First-principles data

RPBE-D3//r²SCAN+rVV10 run on EtNH2 adsorbed on amorphous SiO2 with 4.1 OH per nm², coverage 0.69 per nm², intact (remark: the same calculation in r2SCAN+rVV10 missed its lab check; one small patch, and a learned potential made the glass; the surface is metastable, as it has a lower form) finished: binding energy to the surface (negative if bound) = -1.12 eV
vdW-DF2 run on BuSH adsorbed on bare Co(0001), coverage 1.19 per nm², intact (remark: the same calculation in r2SCAN+rVV10 missed its lab check; at best metastable, as a reacted form is lower in r2SCAN+rVV10) finished: binding energy to the surface (negative if bound) = -0.78 eV
vdW-DF2 run on SiPh(OMe)3 adsorbed on bare W(110), coverage 0.67 per nm², intact (remark: the same calculation in r2SCAN+rVV10 missed its lab check) finished: binding energy to the surface (negative if bound) = -1.69 eV
r²SCAN+rVV10 run on HfCp2Cl2 adsorbed on bare Cu2O(111), coverage 0.81 per nm², intact (remark: not checked against measurements; partly dissociated, with a bond stretched by over 18%) finished: binding energy to the surface (negative if bound) = -2.83 eV
rev-vdW-DF2 run on HfBr4 adsorbed on bare Ru(0001), coverage 0.99 per nm², intact (remark: the same calculation in r2SCAN+rVV10 missed its lab check) finished: binding energy to the surface (negative if bound) = -3.24 eV
RPBE//rev-vdW-DF2 run on NH3(ads) on NH-precovered Mo(110) with a NH areal density of 7.1 × 10^14 cm⁻², 1.12 nm² cell (remark: the same calculation in rev-vdW-DF2 missed its lab check on clean surfaces; the layer rearranges into a lower form than its reference; the search may have missed a lower arrangement of the layer) finished: ΔE_ads (negative for stable adsorption) = -0.20 eV, weakening of adsorption relative to the clean surface (positive if weaker) = 0.47 eV
rev-vdW-DF2//r²SCAN+rVV10 run on AlMe3 adsorbed on fluorinated α-Al2O3(0001), with 5.1 terminal F and 5.1 bridging F per nm², coverage 0.73 per nm², intact (remark: not checked against measurements; partly dissociated, with a bond stretched by over 18%; counts from the monomer, though the vapour can be largely dimers; at best metastable, as a reacted form is lower in r2SCAN+rVV10) finished: binding energy to the surface (negative if bound) = -1.48 eV
rev-vdW-DF2 run on AlH2(EtCp) adsorbed on Al/Ir-terminated IrAl(110) (remark: this method missed its lab check; a bond is so stretched that an adsorbate may be little more than its pieces; a pose with a barely broken bond is lower; some starts fell apart, so it may be short-lived) finished: ΔE_ads (negative for stable adsorption) = -3.37 eV, ΔEf (vs. Al(s), CH4(g), H2(g)) = 4.35 eV
optB88-vdW//rev-vdW-DF2 run on O3 adsorbed on Rh(111) precovered with 2.0 CH2CHCH2 per nm², 1.01 nm² cell (remark: the same calculation in rev-vdW-DF2 missed its lab check on clean surfaces; a stray imaginary mode, so a lower structure may lie near; an adsorbed state may be short-lived; it may split as it lands) finished: ΔE_ads (negative for stable adsorption) = -2.99 eV
rev-vdW-DF2//r²SCAN+rVV10 run on NbCl5 adsorbed on β-Si3N4(0001) with 6.0 NH2 and 6.0 NH per nm², coverage 0.67 per nm², intact (remark: not checked against measurements) finished: binding energy to the surface (negative if bound) = -1.25 eV
RPA+rSE@PBEsol//r²SCAN+rVV10 run on adsorbed TiCl4 on unpassivated Ge(100) with a p(2×2) buckled-dimer reconstruction, coverage 0.78 per nm², intact (remark: not checked against measurements) finished: binding energy to the surface (negative if bound) = -1.36 eV
HSE06-D3//r²SCAN+rVV10 run on hexafluorobutadiene adsorbed on Si(111), with one H on each top Si atom, coverage 0.87 per nm², intact (remark: not checked against measurements) finished: binding energy to the surface (negative if bound) = -0.30 eV
rev-vdW-DF2//r²SCAN+rVV10 run on GeH4 adsorbed on bare Si0.5Ge0.5(100), with buckled dimers (p(2×2)), coverage 0.82 per nm², intact (remark: the same calculation in r2SCAN+rVV10 missed its lab check; one random arrangement of the alloy) finished: binding energy to the surface (negative if bound) = -0.38 eV
r²SCAN+rVV10 run on NF3 adsorbed on amorphous HfO2 with 6.7 OH per nm², coverage 0.84 per nm², intact (remark: not checked against measurements; one small patch, and a learned potential made the glass) finished: binding energy to the surface (negative if bound) = -0.50 eV
vdW-DF2 run on MgCp2 adsorbed on TiN(111), with a full layer of O in the places of the next N, coverage 1.08 per nm², intact (remark: not checked against measurements; an idealized termination) finished: binding energy to the surface (negative if bound) = -0.47 eV
rev-vdW-DF2 run on CH3OH adsorbed on the Al/Ni-terminated NiAl(110) surface (remark: this method missed its lab check) finished: ΔE_ads (negative for stable adsorption) = -0.72 eV, formation energy referenced to gas-phase CH4, H2O and H2 = 0.46 eV
rev-vdW-DF2 run on Al(C2H5)I2 adsorbed on the Al/Sc-terminated Al3Sc(111) surface (remark: this method missed its lab check; some starts fell apart, so it may be short-lived) finished: ΔE_ads (negative for stable adsorption) = -2.36 eV, formation energy w.r.t. Al(s) + CH4(g) + HI(g) + H2(g) = -2.90 eV
RPBE-D3//r²SCAN+rVV10 run on (benzene)(1,3-cyclohexadiene)ruthenium adsorbed on amorphous Si2N2O with 1.7 NH2, 3.4 OH and 3.4 NH per nm², coverage 0.85 per nm², intact (remark: not checked against measurements; one small patch, and a learned potential made the glass; the surface is metastable, as it has a lower form) finished: binding energy to the surface (negative if bound) = -0.85 eV
RPA@PBEsol//r²SCAN+rVV10 run on adsorbed aniline on the bare (111) surface of copper, coverage 1.14 per nm², intact (remark: this method missed its lab check) finished: binding energy to the surface (negative if bound) = -0.81 eV
rev-vdW-DF2 run on cyclo-CH2CH2CH2CH2CH2 adsorbed on the Hf/N-terminated HfN(100) surface (remark: this method missed its lab check; the program warned about an electronic state) finished: ΔE_ads (negative for stable adsorption) = -0.47 eV, formation energy ΔEf with respect to gaseous CH4 and H2 = 2.98 eV
RPBE//rev-vdW-DF2 run on SiH2Cl2 adsorbed on Ni/Si-terminated NiSi(111) precovered with 0.6 iPr-dad per nm², 1.54 nm² cell, iPr-dad: 1,4-diisopropyl-1,4-diazabutadiene (remark: the same calculation in rev-vdW-DF2 missed its lab check on clean surfaces) finished: ΔE_ads (negative for stable adsorption) = 0.12 eV
RPBE-D3//r²SCAN+rVV10 run on NH3 adsorbed on a free monolayer of MoSe2, coverage 0.66 per nm², intact (remark: not checked against measurements) finished: binding energy to the surface (negative if bound) = -0.16 eV
rev-vdW-DF2//r²SCAN+rVV10 run on CF2 on a GaN(0001) slab with NH2 on three out of four top Ga atoms and NH3 on the others, coverage 0.95 per nm², intact (remark: not checked against measurements; the slab has an unscreened polarization field; at best metastable, as a reacted form is lower in r2SCAN+rVV10) finished: binding energy to the surface (negative if bound) = -0.64 eV
RPBE//rev-vdW-DF2 run on cyclo[CH(CH3)CH2CH2CH2CH2] adsorbed on Si-terminated ZrSi2(021) (axes c < a < b) (remark: the same calculation in rev-vdW-DF2 missed its lab check) finished: ΔE_ads (negative for stable adsorption) = 0.28 eV, formation energy ΔEf with respect to gaseous CH4 and H2 = 5.13 eV